Calculated properties

- sinoite (disilicon dinitride oxide), C–C complex (C_N–C_N), charge -1, spin 1/2, about C1 symmetry, nucleus: Si with 1 O at 1.64 Å, 2 N at 1.74 to 1.75 Å and 1 C at 1.76 Å, 4.47 Å from the atom with the most spin: hybrid DFT (HSE06) (remark: the isotropic part lacks core polarization) ²⁹Si Fermi contact term -17.2 MHz, ²⁹Si dipolar hyperfine coupling T (A∥ = a_iso + 2T) -2.88 MHz
- amorphous In-Ga-O with In:Ga = 1:5, Ga atom (neighbours O at 1.82, 1.85, 1.91 and 2.04 Å; nearest metal Ga at 2.98 Å; 4.96 Å from the defect) at an O vacancy holding one H (charge 0; as H on metal; the missing O was bonded to 3 Ga; nearest metals Ga at 1.9 Å, Ga at 1.9 Å, Ga at 2.5 Å, Ga at 3.3 Å and Ga at 3.5 Å): DFT (r2SCAN) (remark: a learned potential made the glass; this form is never the stable one in HSE06) Ns↑ − Ns↓ in the atom's PAW sphere 0.013 electrons, on-site p spin magnetisation within the PAW radius 0.026 electrons, on-site d spin population (PAW sphere) 0.013 electrons
- amorphous SiOCN containing 11 atomic percent hydrogen (modeled as Si₄₀O₄₀N₁₈C₁₀H₁₄), reaction Si-O + HCl → Si-Cl + H-O of one molecule with one Si-O bond, at one 1.62 Å bond picked as typical, with the attacked Si bonded to 3 O and 1 N, and the leaving O to 2 Si at an angle of 120° to the bond: PBE0-D3(BJ) on r2SCAN+rVV10 geometries (remark: the glass is a bond-switching model; the attacked bond doesn't fully break) calculated HOMO–LUMO gap of the product cell at Γ 6.53 eV
- amorphous In-Zn-O with In:Zn = 1:1, O atom (bonded to 1 In and 3 Zn at 2.04 to 2.14 Å), defect-free, quenched sample 6: LAK on r2SCAN geometries (remark: such values missed their lab check; a learned potential made the glass) nuclear quadrupole coupling constant C_Q of ¹⁷O -2.32 MHz
- bare RuAl(110), ordered monolayer of the alcohol C8H18O (R-OH → RO* + ½ H2, R = octyl), 5.32 molecules per nm², 2 per cell: rev-vdW-DF2 (remark: this kind of calculation missed its lab check; r2SCAN+rVV10's magnetism here may be an artefact; such changes were mostly too negative) ΔWF upon coating -2.18 eV
- Rh(cod)Cp adsorbed on Rh(111) precovered with 7.6 O per nm², 1.57 nm² cell, cod: 1,5-cyclooctadiene: rev-vdW-DF2 (remark: this method missed its lab check on clean surfaces; the layer has a lower arrangement that the search missed; the search may have missed a lower arrangement of the layer) shift in adsorption energy vs. the clean surface (positive if weaker) 0.16 eV
- acid hydrolysis of the Al–N bond in the AlN cluster model AlCl₂(H₂O)-NH₂ by aqueous H₃O⁺, 3 further explicit waters, etchant at 1 mol/L, hydrolysis: ωB97M-V/SMD//B3LYP-D4 (remark: this method missed its lab check; the change with temperature is unreliable; the metal has fewer neighbors than in many solids, so may react far more easily than its film; the metal may hold too few waters; ωB97M-V's barriers on metals are below measured ones) largest free energy barrier at 80 °C measured from the reactants or any preceding minimum 59.3 kJ/mol, log10 k (Eyring, per bond, k in s⁻¹, 80 °C, 1 M etchant) 4.1, largest free energy barrier at 160 °C measured from the reactants or any preceding minimum 62.5 kJ/mol, log10 k (Eyring, per bond, k in s⁻¹, 160 °C, 1 M etchant) 5.4
- monoclinic ZrO2 [P21/c], La on Zr's site next to N on O's site, charge 0, on the O site with 4 Zr at 2.15 to 2.27 Å: DFT (r2SCAN) net Bader charge of one zirconium atom located 5.0 Å from the centre of the defect 2.64 e
- a 6-atom W cluster on bare IrO2(110), lowest form found, unreacted with the surface: RPBE (remark: the same calculation in r2SCAN+rVV10 missed its lab check; may include a change of the surface itself; a larger cell may hold a lower, longer shape; rests on an intact structure that is metastable against reacting with the surface; the thin slab distorts) energy per atom above the bulk-metal reference 1.31 eV, cohesive energy per atom of the adsorbed cluster, including its bonding to the surface, vs. free atoms (positive = bound) 6.35 eV, fragmentation energy, N → 4 + 2 atoms, both fragments adsorbed -0.29 eV, fragmentation energy, N → 3 + 3 atoms, both fragments adsorbed 0.80 eV
- S_1 on clean ZrN(100): RPBE (remark: not checked against measurements; the program warned about an electronic state) energy change on adsorbing an isolated atom on the surface (negative if bound) -4.403 eV
- beta-Ga2O3 [C2/m], Mg on Ga's site next to N on O's site, charge +3, spin 1/2, on the O site with 3 Ga at a mean 1.91 Å and the Ga site with 6 O at a mean 2.00 Å, about C1 symmetry, nucleus: Mg with 5 O at 1.93 to 2.17 Å, part of the defect, 2.62 Å from the atom with the most spin: hybrid DFT (HSE06) Voronoi spin population of the atom 0.005 electrons, integrated d spin density inside the atomic PAW sphere 0.001 electrons
- bcc Mo Σ9 (221)[11̄0] symmetrical tilt grain boundary containing Sn, substituting for Mo, 3.36 solute atoms per nm²: r2SCAN + Landauer transport (remark: this method missed its lab check on pure metals' clean boundaries; may not be converged) impurity-induced excess boundary resistance (resistance × area) 0.217 fΩ m², specific resistance 1.11 fΩ m², average probability of electron reflection 57.1 %, Landauer conductance per unit area 0.5141 ×10¹⁵ S/m²
- a-In₂O₃, O atom (bonded to 4 In; 3.18 Å from the defect) at interstitial H (charge +1; as a hydroxyl; nearest metals In at 2.6 Å, In at 2.7 Å, In at 2.7 Å, In at 2.9 Å and In at 2.9 Å): LAK on r2SCAN geometries (remark: such values missed their lab check; a learned potential made the glass) nuclear quadrupole coupling constant C_Q of ¹⁷O 1.50 MHz
- interfacial Si dangling bond (O₂Si back-bonds) at the Si(110)/SiO₂ interface, 1.4 Å into the amorphous SiO2 from interface 1, total charge 0, reaction: Si• + HF → Si-F + H: HISS (remark: one path at one site in one model; not checked against measurements) ΔE of reaction, isolated reactants to isolated products -0.74 eV
- bare wurtzite ZnO(10-10), ordered monolayer of the phosphonic acid C11H25O4P (R-PO(OH)2 → RPO3H* + H*, R = 11-hydroxyundecyl, H* on a surface anion), 2.98 molecules per nm², 1 per cell: optB88-vdW on rev-vdW-DF2 geometries (remark: this kind of calculation missed its lab check; such changes were mostly too negative) vacuum level shift ΔE_vac on coating, excluding band bending -1.26 eV
- amorphous In-Zn oxide (In:Zn = 5:1), O atom (bonded to 3 In; 3.22 Å from the defect) at an O vacancy (charge +2; the missing O was bonded to 1 In and 2 Zn; nearest metals Zn at 2.0 Å, Zn at 2.1 Å, In at 2.3 Å, Zn at 3.2 Å and In at 3.6 Å): DFT (r2SCAN) (remark: not checked against measurements; a learned potential made the glass; without the cell's charged background, about 0.2 eV higher per unit of positive charge; with the core hole its sign may differ) initial-state O 1s core-level shift (CLS) from the mean O binding energy in the defect-free film -0.06 eV, initial-state ΔBE(O 1s) vs. the same atom without the defect 0.13 eV
- gaseous WOCl4(thf)⁻, doublet, anion of: tetrachlorooxo(tetrahydrofuran)tungsten: ωB97X-D3(BJ) shortest centre–ligand W–O bond distance 1.672 angstrom, maximum centre-to-ligand W–O distance 2.416 angstrom, centre-to-ligand W–Cl distance 2.384 angstrom, smallest angle subtended at tungsten by two bonded chlorine atoms 88 °, largest Cl–W–Cl bond angle 161 °, minimum Cl-W-O angle 80 °
- a Si vacancy with added 2 H near the interface of amorphous SiO2 on amorphous InGaZnO4, 1.8 Å into the amorphous SiO2 from interface 1: hybrid DFT (HSE06) (remark: one site in one model) net spin moment of the cell at charge 0 0.00 μB
- monoclinic hafnium oxide [P2₁/c, monoclinic], Sn–W complex (Sn_Hf–W_Hf), charge +1, spin 1/2, about C1 symmetry, nucleus: O with 1 W at 1.93 Å and 2 Hf at 2.17 Å, 1.93 Å from the atom with the most spin: r2SCAN on HSE06 geometries (remark: in a test radical the isotropic part was over 25% off the all-electron value) isotropic part of the ¹⁷O hyperfine tensor -0.50 MHz, anisotropic ¹⁷O hyperfine coupling constant b (A∥ = a + 2b) -5.87 MHz
- the gas-phase oxidative addition Ir(hfac)(CO) + N2H4 → Ir(hfac)(NH2)2(CO), hfac: hexafluoroacetylacetonate: PBE0-D3(BJ)//ωB97X-D3(BJ) (remark: the same calculation in ωB97M-V missed its lab check on transition metals' reaction enthalpies) ΔHr(T = 298 K) -223.0 kJ/mol
- SnSSe on ZrSe₂ with the S plane at the interface (S-Sn-Se upward), AbC CbA stacking, sites lettered from the bottom, anions in capitals, strained to a common lattice: HSE06-D3(BJ) on r2SCAN+rVV10 geometries (remark: not checked against measurements; sensitive to the layer spacing, which this method didn't relax) energy referenced to the AbC AcB stacking order 128.25 meV per unit cell
- FePt [P4/mmm], cleavage on the (001) plane, L10 structure, cut between atomic planes 1.86 Å apart, with Fe outermost on one side and Pt on the other: r2SCAN on rescaled PBEsol geometries (remark: not checked against measurements) relaxed work of separation W_sep in the 1×1 surface cell (both surfaces combined) 4.73 J m⁻², rigid W_sep (both faces together, unrelaxed) 4.82 J m⁻², critical cleavage stress σc for rigid separation, estimated at the PBEsol peak-stress opening 32.6 GPa
- the reaction SiBr3I* → SiBr3* + I* on Si-terminated Mo5Si3(110): RPBE//rev-vdW-DF2 (remark: DFT didn't follow the whole path; the reactant is unbound in this method, so this means little) activation energy (Ea) relative to the adsorbed reactant state 0.19 eV
- In-Ga-Zn oxide (amorphous, 10:1:1 metal atomic ratio), In atom (neighbours O at 2.05, 2.20 and 2.20 Å; nearest metal Zn at 2.90 Å; 2.78 Å from the defect) with the most spin in its sphere at an O vacancy holding one H (charge 0; as H on metal; the missing O was bonded to 3 In and 1 Ga; nearest metals Ga at 1.8 Å, In at 2.3 Å, In at 2.5 Å, In at 2.8 Å and In at 3.5 Å): HSE06 on r2SCAN geometries (remark: not checked against measurements; a learned potential made the glass; it may ionize in a larger cell; this method's Ga and In couplings were 30 to 70% too small in two measured radicals; the isotropic part lacks core polarization; this form is never the stable one in HSE06) isotropic ¹¹⁵In HFCC 6979 MHz, ¹¹⁵In HFCC (smallest-magnitude principal component) 6883 MHz, principal hyperfine parameter Aii of ¹¹⁵In (second largest in magnitude) 6886 MHz, principal ¹¹⁵In hyperfine coupling constant of greatest magnitude 7167 MHz
- reaction Ir(C2H4)2(acac)(g) + 7 NH3(g) → Ir(s) + 7 HCN(g) + 2 CO(g) + 29/2 H2(g), acac: acetylacetonate: CCSD(T) with measured sublimation enthalpies ΔH_298K for the reaction 13.17 eV
- amorphous In-Zn-O with In:Zn = 2:1, In atom (bonded to 5 O; 2.97 Å from the defect) at interstitial H (charge -1; as H on metal; nearest metals Zn at 1.7 Å, In at 2.1 Å, In at 2.2 Å, In at 3.0 Å and In at 3.0 Å): DFT (r2SCAN) (remark: not checked against measurements; a learned potential made the glass; usually not the lowest form at this charge; without the cell's charged background, about 0.2 eV higher per unit of positive charge; with the core hole its sign may differ) initial-state In 1s core-level shift (CLS) from the mean In binding energy in the defect-free film -0.14 eV, initial-state ΔBE(In 1s) vs. the same atom without the defect 0.02 eV
- vanadium aluminum carbide [P6₃/mmc, hexagonal], Pd diffusion by exchange with a vacancy, on Al's site, paired with a vacancy of Al: DFT (r2SCAN) (remark: not checked against measurements; activation energies built on it missed their lab check) migration barrier within the (001) plane 0.92 eV, maximum saddle-point energy of the dopant-moving jumps, with the lowest dopant–vacancy pair as zero 0.92 eV
- SiF₃* → SiF₂* + F* on the Mo/Si-terminated (110) surface of tetragonal MoSi₂: harmonic transition-state theory on optB88-vdW//rev-vdW-DF2 (remark: the same calculation in rev-vdW-DF2 missed its lab check on barriers) base-10 logarithm of the forward reaction rate constant in s⁻¹ at 200 °C 5.2, base-10 logarithm of the forward reaction rate constant in s⁻¹ at 300 °C 6.6, base-10 logarithm of the forward reaction rate constant in s⁻¹ at 400 °C 7.5, log10 kb (s⁻¹ per site, unit coverages) at 300 °C 11.7
- IrAl [Pm3̄m, cubic], Nb diffusion by exchange with a vacancy, on Al's site, paired with a vacancy of Al: RPBE on r2SCAN geometries (remark: not checked against measurements; may not be converged with the cell's size) impurity–vacancy binding energy (positive if attractive) 0.24 eV
- zinc-blende CdTe [F-43m], Ta on Cd's site: hybrid DFT (HSE06) (remark: a charge may not be stable; a further charge may be stable) most positive stable charge 3 e
- transition state for the gas-phase ligand-exchange reaction TaH₂(CH₃)Cl₂ + SiH₄ → TaH₃Cl₂ + SiH₃CH₃, singlet path: ωB97X-D3(BJ) magnitude of the imaginary wavenumber 203 cm-1, length of the additional Ta-Si bond between the two reactants 2.93 angstrom, Mayer bond index of the additional Ta–Si bond joining the two reactants 0.33, sum of Hirshfeld atomic charges Σq over the fragment from reactant 1 0.08 e
- reactant adduct in the vapor-phase ligand-exchange step RhH₂Cl + SiH₄ → RhH₃ + SiH₃Cl, singlet: ωB97M-V//ωB97X-D3(BJ) (remark: not checked against measurements) 298 K enthalpy referenced to the isolated reactants -126.8 kJ/mol